At the r2SCAN0 level, aluminium orthoborate (space group C2/c, #15) shows a computed band gap of 10.23 eV.